DFT results

According to transition-state theory on r2SCAN+rVV10, the reaction N-H* + MoO2Cl2 → N-MoO2Cl* + HCl at a full inhibitor layer of hexafluoroacetylacetone (enol) (bound by Hhfac + NH2* → C5HO2F6* + NH3; 1.7 per nm²) on amorphous Si3N4 with surface densities of 4.3 NH2 and 4.3 NH per nm² (at a gas pressure of 10 Pa, in a 1.16 nm² simulation cell) (remark: not checked against measurements; its edge-sharing tetrahedra may be unusually reactive; one patch of a glass that a learned potential made; the slab has a lower form; with estimated vibrations) has a log10 of the net rate per site in s⁻¹, ignoring competing reactions (250 °C) of -5.5, a log10 of the net rate per site in s⁻¹, ignoring competing reactions (400 °C) of -4.5 and a log10 of the net rate per site in s⁻¹, ignoring competing reactions (550 °C) of -3.9.

According to transition-state theory on HSE06-D3(BJ)//r2SCAN+rVV10, the reaction [C2H2N3]* + Hf(NMe2)4 → NMe2* + [C2H2N3]Hf(NMe2)3 (Hf(NMe2)4 = tetrakis(dimethylamido)hafnium) at a full inhibitor layer of 1,2,4-triazole (bound by triazole + OH* → C2H2N3* + H2O; 3.4 per nm²), less one molecule per cell, on amorphous SiO2 with 4.1 OH per 100 Å² of surface (at a gas pressure of 10 Pa, in a 1.45 nm² simulation cell) (remark: not checked against measurements; one patch of a glass that a learned potential made; the slab has a lower form; with estimated vibrations) has a log10 of the net rate per site in s⁻¹, ignoring competing reactions (150 °C) of 1.3, a log10 of the net rate per site in s⁻¹, ignoring competing reactions (250 °C) of 0.0 and a log10 of the net rate per site in s⁻¹, ignoring competing reactions (350 °C) of -0.8.

At the transition-state theory on r2SCAN+rVV10 level, the reaction CoCp(CO)2 → Co(C5H5)(CO)* + CO* (CoCp(CO)2 = dicarbonyl(cyclopentadienyl)cobalt) at a full inhibitor layer of (dimethylamino)trimethylsilane (bound by SiMe3(NMe2) → SiC5H14N* + ½ H2; 1.9 per nm²) on clean (0001) facet of Ru (at a gas pressure of 10 Pa, in a 1.57 nm² simulation cell) (remark: not checked against measurements; from a constrained structure, not a true saddle; the inhibitors move aside, over an unknown barrier; the top may be a constrained point on the way into the layer; with estimated vibrations) shows a log10 of the net rate per site in s⁻¹, ignoring competing reactions (150 °C) of -5.7, a log10 of the net rate per site in s⁻¹, ignoring competing reactions (250 °C) of -4.9 and a log10 of the net rate per site in s⁻¹, ignoring competing reactions (350 °C) of -4.2.

According to transition-state theory on optB88-vdW//r2SCAN+rVV10, the reaction O-H* + HfCp2Cl2 → O-Hf(C5H5)Cl2* + CpH (HfCp2Cl2 = dichlorobis(cyclopentadienyl)hafnium) at a full inhibitor layer of acetylacetone (enol) (bound by Hacac + OH* → C5H7O2* + H2O; 3.3 per nm²), less one molecule per cell, on amorphous HfO2 with 6.7 OH per nm² (1.19 nm² cell, gas at 10 Pa) (remark: not checked against measurements; from a constrained structure, not a true saddle; one patch of a glass that a learned potential made; with estimated vibrations) has a log10 of the net rate per site in s⁻¹, ignoring competing reactions (150 °C) of -22.6, a log10 of the net rate per site in s⁻¹, ignoring competing reactions (250 °C) of -18.7 and a log10 of the net rate per site in s⁻¹, ignoring competing reactions (350 °C) of -16.0.